DFT results

At the r²SCAN level, PbSiO3 (P2/c) shows a hole effective mass along the b axis of 1.2 mₑ, a mh* along [101] of 5.1 mₑ and a hole effective mass at 9° from [10−1] of 13 mₑ.

According to r2SCAN+rVV10, CsBr3 (No. 62) has a hole effective mass along the a axis of 1.7 mₑ, a hole effective mass along [001] of 3.5 mₑ and a hole effective mass along the b axis of 17 mₑ.

At the r2SCAN+U level, CaNiF5 (C2/c) shows a hole effective mass along [001] of 1.2 mₑ and a hole effective mass along the b axis of 4.0 mₑ.

At the r2SCAN+U level, inverse trirutile WCr2O6 shows a hole effective mass in the ab plane of 4.8 mₑ and a hole effective mass along [001] of 16 mₑ.

At the r²SCAN level, NaTlPdF6 (P42nm) shows a hole effective mass in the ab plane of 11 mₑ.

According to r²SCAN, TaNaSiO5 (No. 15) has a hole effective mass along a* of 3.5 mₑ, a hole effective mass along the b axis of 5.5 mₑ and a hole effective mass along [001] of 6.0 mₑ.

According to r²SCAN, AuAg5F6 (No. 12) has a hole effective mass at 5° from [10−1] of 1.4 mₑ, a hole effective mass along the b axis of 1.5 mₑ and a hole effective mass at 2° from [101] of 5.9 mₑ.

According to r2SCAN+rVV10, InNdBa3S6 (No. 167) has a hole effective mass in the ab plane of 1.9 mₑ and a hole effective mass along [001] of 3.2 mₑ.

At the r2SCAN+U level, UTl2I2Br4 (No. 12) shows a hole effective mass at 13° from the a* axis of 2.4 mₑ, a mh* (13° from c) of 5.5 mₑ and a hole effective mass along the b axis of 6.3 mₑ.

According to r²SCAN, CrKP2O5S2 (No. 5) has a hole effective mass along the b axis of 2.4 mₑ, a hole effective mass along a* of 4.8 mₑ and a hole effective mass along [001] of 33 mₑ.

According to r2SCAN+rVV10, C7H4O2ClF (No. 2) has an effective mass of holes at 5° to the a-axis of 2.6 mₑ and an effective hole mass at 12 degrees from the direction perpendicular to the a–c plane of 18 mₑ.

At the r2SCAN+rVV10 level, Tl5RbCl6 (No. 12) shows a mh* along [10−1] of 0.64 mₑ, a mh* along [101] of 0.74 mₑ and a hole effective mass along the b axis of 1.3 mₑ.

According to r²SCAN, Ca2CuTe4O10F2 (No. 2) has a hole effective mass at 19° from [10−1] of 23 mₑ and a hole effective mass at 11° from [110] of 32 mₑ.

At the r2SCAN+rVV10 level, gamma-PdCl2 (No. 14) shows a hole effective mass along the b axis of 1.1 mₑ, a mh* (5° from c) of 1.7 mₑ and a hole effective mass at 5° from the a* axis of 2.6 mₑ.

At the r²SCAN level, Nb3Pb2RbO10 (No. 123) shows a hole effective mass in the ab plane of 0.51 mₑ.

At the r²SCAN level, TiCuBaSe3 (No. 63) shows a hole effective mass along the a axis of 1.3 mₑ, a hole effective mass along [001] of 5.3 mₑ and a hole effective mass along the b axis of 16 mₑ.

At the r2SCAN+rVV10 level, RbYPuCl6 (P-31c) shows a hole effective mass in the ab plane of 44 mₑ.

According to r²SCAN, ScBaNaF6 (No. 163) has a hole effective mass in the ab plane of 18 mₑ and a hole effective mass along [001] of 11 mₑ.

At the r2SCAN+rVV10 level, Sn2P2Se6 (Pc) shows a hole effective mass at 16° from the normal to the ab plane of 0.48 mₑ, a hole effective mass along the b axis of 0.93 mₑ and an effective mass of holes at 16° to the a-axis of 2.9 mₑ.

According to r2SCAN+U, FeCa3LiO6 (No. 167) has a hole effective mass in the ab plane of 4.0 mₑ and a hole effective mass along [001] of 2.3 mₑ.

At the r²SCAN level, MgP2O6 (No. 15) shows a hole effective mass along [001] of 1.4 mₑ and a hole effective mass along the b axis of 4.1 mₑ.

According to r2SCAN+rVV10, Tl2IrI2Br4 (C2/m) has a hole effective mass along the b axis of 0.69 mₑ, a hole effective mass at 3° from the normal to the ab plane of 1.4 mₑ and an effective mass of holes at 3° to the a-axis of 13 mₑ.

According to r2SCAN+rVV10, C13H12N2O2 (No. 2) has a hole effective mass at 13° from [01−1] of 3.8 mₑ, an effective mass of holes at 9° to the a-axis of 9.8 mₑ and an effective hole mass at 21 degrees from the direction perpendicular to the a–c plane of 43 mₑ.

According to r²SCAN, AgBi2ScS5 (Cmc21) has a hole effective mass along [001] of 1.3 mₑ, a hole effective mass along the a axis of 1.5 mₑ and a hole effective mass along the b axis of 7.2 mₑ.